{"compound": "VSeO4", "space_group": "P21/c", "system": "no spin", "method": "DFT-PBEsol", "computed smallest direct gap [eV]": 0.624}
{"compound": "Si3Ge2Sn", "space_group": "No. 156", "method": "PBEsol0", "computed smallest direct gap [eV]": 1.253}